[rev-vdW-DF2] Pd2GeSe6 [C2/m]: calculated band gap = 0.0 eV
[HSE06] Ru2PdNiSiGe3 [P1], P1 order with 50% unlike pairs: calculated band gap = 0.0 eV
[GW (G₀W₀@r2SCAN)] ordered GaTe0.5S0.5 [P-3m1], P-3m1 site ordering, fraction of unlike pairs = 17%: calculated band gap = 1.0 eV
[r2SCAN+SOC] SrCu2CdSb2 [P-3m1]: calculated band gap = 0.0 eV
[PBEsol] K2MgCl2Br2 [I4/mmm]: calculated band gap = 4.3 eV
[PBEsol] VMoPt8 [P4/m]: calculated band gap = 0.0 eV
[DD-r2SCANH] Rb2GeH5F [I4mm]: calculated band gap = 4.3 eV
[HSE06] In5GaP4Sb2 [Cm]: calculated band gap = 0.5 eV
[LDA] BaPt3Cu2 [P6/mmm]: calculated band gap = 0.0 eV
[HSE06] Au2Pd3NiIn2 [Amm2]: calculated band gap = 0.0 eV
[PBEsol] ordered In0.5Al0.5Se [Cm]: calculated band gap = 0.4 eV
[HSE06] CdZrF6 [R-3]: calculated band gap = 8.2 eV
[r²SCAN] BaAu4Bi4 [I4/m], fixed CaAu4Bi4 cell: calculated band gap = 0.0 eV
[HSE06] double perovskite LiLa2TaO6, at p = 12 GPa: calculated band gap = 5.7 eV
[LDA] ZnS [P6_3/mmc] (remark: doubtful: the gap is so narrow that the bands may be crossed or inverted): calculated band gap = 0.1 eV [expt.: ZnS (phase not stated): band gap = 3.6 eV (bulk)]
[TPSSh] GaAl2As3 [P3m1], (0001) in-plane biaxial strain of +2.4%: calculated band gap = 1.5 eV